SnS2 (space group No. 122) by revTPSS (remark: doubtful: it relaxed to a cell whose proportions differ from the given one's by over 8%) → hole mass (harmonic mean over directions) 0.700 m_e
scheelite-type HfGeO4 by LAK (remark: doubtful) → hole mass (harmonic mean over directions) 1.527 m_e
CdZn2S3 (space group P3m1), -2.4% uniaxial strain along [1-100] by TPSS → hole mass (harmonic mean over directions) 0.535 m_e, energy relative to the unstrained cell 3.740 meV/atom, uniaxial stress, positive in tension -1.586 GPa
BaCaTi2O6 (space group No. 44) by PBE (remark: doubtful) → hole mass (harmonic mean over directions) 1.403 m_e
Ta2O5 (space group C2/m), -1.5% biaxial strain in the (001) plane by optB88-vdW (remark: doubtful) → hole mass (harmonic mean over directions) 1.296 m_e
GaPSe4 (space group I-4), -3.6% biaxial strain in the (001) plane, other dimensions held by GLLB-SC (remark: doubtful) → hole mass (harmonic mean over directions) 0.662 m_e
ZnGeCl6 (space group No. 148), on the lattice of ZnSnCl6 by PBE → hole mass (harmonic mean over directions) 2.272 m_e
K2SnBr6 (space group No. 128) by PBE (remark: doubtful) → hole mass (harmonic mean over directions) 1.397 m_e